Computed values

transition-state theory on r²SCAN+rVV10 run on W(110) (clean surface), reaction Hf(NMe2)4 → Hf(NMe2)3* + NMe2* (Hf(NMe2)4 = tetrakis(dimethylamido)hafnium) at a full inhibitor layer of acetone (bound by acetone → C3H5O* + ½ H2; 4.7 per nm²), at a gas pressure of 10 Pa, in a 1.48 nm² simulation cell (remark: not checked against measurements; a structure isn't fully relaxed; from a constrained structure, not a true saddle; the final products' energy is unknown; with estimated vibrations) finished: log₁₀ of the net reaction rate per surface site (s⁻¹) at 150 °C, side reactions ignored = -39.6, log₁₀ of the net reaction rate per surface site (s⁻¹) at 250 °C, side reactions ignored = -33.4, log₁₀ of the net reaction rate per surface site (s⁻¹) at 350 °C, side reactions ignored = -29.1
transition-state theory on rev-vdW-DF2//r²SCAN+rVV10 run on Mo(110) (clean surface), MoCl5 adsorbed on a full inhibitor layer of CF3C2H4SH (bound by CF3C2H4SH → C3H4SF3* + ½ H2; 5.9 per nm²), at a gas pressure of 10 Pa, in a 1.54 nm² simulation cell (remark: not checked against measurements; with estimated vibrations) finished: log₁₀ of the equilibrium fractional surface coverage of the undissociated molecule at 400 °C, reactions excluded = -11.0
optB88-vdW//r²SCAN+rVV10 run on pristine (100) surface of TiN, tricarbonyl(cycloheptatriene)molybdenum adsorbed on a full inhibitor layer of pyridine (bound by pyridine → C5H4N* + ½ H2; 4.5 per nm²), less one molecule per cell,, cell footprint 1.78 nm² (remark: not checked against measurements; its electronic state is in doubt) finished: adsorption energy for molecular (undissociated) adsorption, negative if favourable = -0.75 eV
r²SCAN+rVV10 run on Cu2O(100) with 5.6 bridging OH per nm² (a model of copper's native oxide), carrying the product of O-H* + Ru(dmpd)2 → O-Ru(dmpd)* + Hdmpd, reaction Ru(dmpd)* + H2 → RuH(dmpd)* + H* (with that H on an atom that held the fragment), cell footprint 1.43 nm² (remark: not checked against measurements; the precursor's own reaction is doubtful; the reference surface relaxed to a lower form) finished: ΔE, separated reactants → adsorbed products, annealed surface = -0.42 eV